Calculated properties

- Aurivillius-phase SrBi2Ta2O9 [Cmc2_1], Pb substitutional on Bi: HSE06 (remark: this charge state isn't settled) closest lead–oxygen distance, charge state +1 2.11 Å, Δr(Pb) from the lattice site, q = +1 0.30 Å, closest lead–oxygen distance, charge state -1 2.37 Å, Δr(Pb) from the lattice site, q = -1 0.19 Å
- ZrO2 [P42/nmc], Pb on Zr's site: HSE06 (remark: this charge state isn't settled) closest lead–oxygen distance, charge state +2 2.07 Å, Δr(Pb) from the lattice site, q = +2 0.05 Å, closest lead–oxygen distance, charge state 0 2.09 Å, Δr(Pb) from the lattice site, q = 0 0.00 Å, closest lead–oxygen distance, charge state -2 2.40 Å, Δr(Pb) from the lattice site, q = -2 0.00 Å
- rutile (TiO2), Pb substitutional on Ti: DD-RSH-CAM (remark: this charge state isn't settled) closest lead–oxygen distance, charge state +2 2.08 Å, Δr(Pb) from the lattice site, q = +2 0.11 Å, closest lead–oxygen distance, charge state 0 2.11 Å, Δr(Pb) from the lattice site, q = 0 0.00 Å, closest lead–oxygen distance, charge state -2 2.27 Å, Δr(Pb) from the lattice site, q = -2 0.01 Å